Computed values

## brookite TiO2 (Pbca), (010) surface, 9.3 Å film
PBE results
surface energy: 0.80 J/m²
experiment: TiO2 (brookite, Pbca): mean surface energy 1 J/m² (calorimetry)